{"formula": "tetragonal Ca₂Au₃ZnGe₄", "sg": "P-4m2", "xc": "r2SCAN", "average interband ε₂ between 800 and 2500 nm": 29}
{"formula": "triclinic WMo₂", "sg": "P-1", "xc": "r2SCAN", "average interband ε₂ between 800 and 2500 nm": 20}